Calculated properties

compound, symmetry, system, method, remark, result
NbSSe, -, "Bi dopant on a Nb site in a sheet, 25% Bi-doped", GGA-PBEsol, -, N(E) within ~0.4 eV of EF 0.422 states/eV per atom
GeSi5, Imm2, "(100) surface, 5.8 Å film, hydrogen-capped", HSE, -, electron affinity 3.0 eV
monoclinic Mg5O6Zn, C2/m, "(1 0 0) slab, 19.0 Å thin film", RPBE, -, ionization potential (IP) 4.6 eV
Ru2Al3, I4/mmm, "(001) surface, 21.4 Å film", BLYP, -, surface energy per unit area 0.8 J m-2
trigonal AlAsB2Sb2, P3m1, "(11-20) slab, 7.6 Å thin film", GGA-PBE, -, ionization potential (IP) 4.8 eV
hexagonal BeF4NaRb, P6_3, -, GGA-PBEsol, -, cell volume per atom 16 Å³ per atom
tetragonal ordered In0.25Al0.75P, I-42m, "neutral Al monovacancy (site 2 of 2), 32-site supercell, all Δμ = 0 relative to the elemental phases", RPBE, doubtful: it includes the strain energy of another functional's geometry, formation energy 4.7 eV
monoclinic CrTe4Ti, C2/m, "2D sheet, 2-layer slab", DFT-LDA, -, WF 5.2 eV